Calculated properties

Task: estimate the rev-vdW-DF2 result for the reaction Ru(PhEt)(chd)* → Ru(chd)* + PhEt* on Ru(10-15) (PhEt: ethylbenzene, chd: 1,3-cyclohexadiene) (remark: the barrier may be too low, as DFT didn't follow the whole path).
Answer: Ru-C distance in the transition state (breaking bond) 3.17 Å, magnitude of the transition state's imaginary frequency (rigid slab) 55 cm-1, net Bader charge on the adsorbate in the transition state -0.63 e and zero-point correction to the forward barrier 0.00 eV